First-principles data

compound  theory  W-H distance (reacting bond in the first reactant) [Å]  W-H Mayer bond order (reacting bond in the first reactant)  Hirshfeld charge on the W in the first reactant [e]  Si-I distance (reacting bond in the second reactant) [Å]  Si-I Mayer bond order (reacting bond in the second reactant)  Hirshfeld charge on the Si in the second reactant [e]
gas-phase ligand exchange WH2Cp2 + SiH2I2 → WHCp2I + SiH3I  ωB97X-D3(BJ)  1.70  0.90  0.17  2.41  1.18  0.24